According to CCSD(T)//ωB97X-D3(BJ), the protonolysis reaction W(CH3)4(NH2)2(g) + NH3(g) → W(CH3)3(NH2)3(g) + CH4(g) (remark: the same calculation in ωB97M-V missed its lab check on transition metals' reaction enthalpies) has a ΔH_rxn at 298 K of -104.2 kJ/mol.

At the TASK on r2SCAN geometries level, InAlP2 (P-4m2) with C on 6.25% of the Al sites (6.8×10²⁰ cm⁻³) (ordered alloy, periodic array of neutral dopants, at the undoped r2SCAN lattice, site symmetry m, no spin-orbit coupling) (remark: not checked against measurements; another form is close in energy, and other methods may prefer it) shows a total spin moment per impurity of 1 μB, a local spin moment m_C of 0.38 μB and a local magnetic moment on the neighbors of C of 0.01 μB.

According to r2SCAN with HSE06 band edges, interstitial Pt in Ga7AlAs8 [F-43m] (an ordered alloy) (remark: a lower state may be missing; a further charge may be stable) has a highest thermodynamically stable charge state of 1 e and a lowest stable charge state of 0.00 e.

At the r2SCAN ΔSCF on HSE06 geometries level, an O atom (bonded to 1 Si at 1.62 Å and 1 Hf at 1.95 Å with an angle of 144°; 4.9 Å from the defect's centre; 2.0 Å into the amorphous SiO2 from the SiO2/HfO2 interface nearest the channel's upper face) at an O vacancy (charge 0; 0.6 Å into the amorphous SiO2 from the SiO2/HfO2 interface nearest the channel's upper face) in a stack of film of HfO2 on SiO2-covered Si(110) (remark: atoms' shifts narrowly missed their lab check; one small model of the interface) shows an O 1s XPS chemical shift from the mean line inside the amorphous SiO2 on the top face of the channel in the defect-free stack of -1.12 eV.

According to r²SCAN, a defect pair of a missing O atom and Hf at the Y position in cubic Y2O3 (defect charge -1, Y site with CN = 6, host d(Y–O) = 2.25–2.33 Å) (remark: the vacancy's electrons may be shared out unevenly) has a Bader partial charge q on one oxygen atom lying 3.8 Å from the defect center of -1.48 e, a Bader partial charge q on one yttrium atom lying 3.9 Å from the defect center of 2.19 e, a Bader partial charge q on one yttrium atom lying 4.0 Å from the defect center of 2.21 e, a Bader partial charge q on one yttrium atom lying 4.5 Å from the defect center of 2.11 e, a Bader partial charge q on one yttrium atom lying 4.6 Å from the defect center of 2.12 e and a Bader partial charge q on one yttrium atom lying 4.8 Å from the defect center of 2.10 e.

According to HSE, Cu in an interstitial position in zincblende CdTe (remark: a lower state may be missing; this method missed its lab check) has a highest thermodynamically stable charge state of 1 e and a lowest stable charge state of 0.00 e.

At the r²SCAN level, a Zn atom (bonded to 5 O; to 4 O without the defect; 3.40 Å from the defect) at interstitial H (charge -1; as a hydroxyl; nearest metals Ga at 2.4 Å, Ga at 2.5 Å, Zn at 2.8 Å, Ga at 2.8 Å and Zn at 3.3 Å) in a-Ga-Zn-O (cation ratio Ga:Zn = 1:2) (remark: such values missed their lab check; a learned potential made the glass; it may ionize in a larger cell; metals trap two of the electrons, and in HSE06 such forms are almost never as stable as charge +1; includes a lasting rearrangement of the glass) shows a C_Q (e²qQ/h) of ⁶⁷Zn of -20.8 MHz and an electric field gradient asymmetry parameter of 0.87.

At the r²SCAN level, an In atom (bonded to 5 O; 3.68 Å from the defect) at an O vacancy holding one H (charge +1; as H on metal; the missing O was bonded to 1 In and 3 Zn; nearest metals Zn at 1.7 Å, Zn at 2.2 Å, In at 2.2 Å, Zn at 2.5 Å and Zn at 3.2 Å) in a-In-Zn-O (cation ratio In:Zn = 1:3) (remark: not checked against measurements; a learned potential made the glass; without the cell's charged background, about 0.2 eV higher per unit of positive charge; with the core hole its sign may differ) shows an In 1s binding energy shift in the initial-state approximation, relative to the In mean in the pristine film of -0.08 eV and an initial-state In 1s core-level shift (CLS) from the same atom's binding energy in the pristine structure of 0.03 eV.